| Crystal | Symmetry | Method | Result |
|---|---|---|---|
| layered perovskite Rb2MgF4 | - | r²SCAN | Rb 4p PDOS per atom integrated over occupied states 6.0; Rb 4p-band center vs. VBM (occupied states) -6.91 eV; F 2p PDOS per atom integrated over occupied states 5.8; F 2p-band center vs. VBM (occupied states) -0.87 eV |
| Rb2TaTe3 | P-1 | r²SCAN+rVV10 | single-crystal elastic constant C11 25.5 GPa; single-crystal elastic constant C12 7.5 GPa; single-crystal elastic constant C13 4.9 GPa; single-crystal elastic constant C22 28.8 GPa; single-crystal elastic constant C23 11.7 GPa; single-crystal elastic constant C33 30.8 GPa |